Q: What does SevenNet-0 (machine-learned potential) give for a substitutional Bi impurity at the Ti site (BiTi) (6-fold site) in CoTi₂ (No. 227) (substituted fraction x = 1/16)?
A: The substitution energy is 0.87 eV.

Q: What does HSE06 give for a substitutional Br impurity at the S site (BrS) (site 1 of 2) in Cd₂SSe (No. 2) (substituted fraction x = 1/9) (remark: doubtful: it includes the strain energy of another functional's geometry)?
A: The substitution energy is -0.23 eV.